CsK2NaGe2Si2 (Pnma, no. 62) by r²SCAN => E_compound − E_competing phases 11 meV/atom
B2S2O9 (C2, no. 5) by r²SCAN+rVV10 => modulus of elasticity in shear 42 GPa, modulus of elasticity in tension 94 GPa
SrCaSi (Pnma, no. 62), (011) surface plane by r²SCAN => E_vac − E_VBM 2.64 eV
YMo2N3 (P6_3/mcm, no. 193) by r²SCAN => cell volume per atom 11.1 Å³ per atom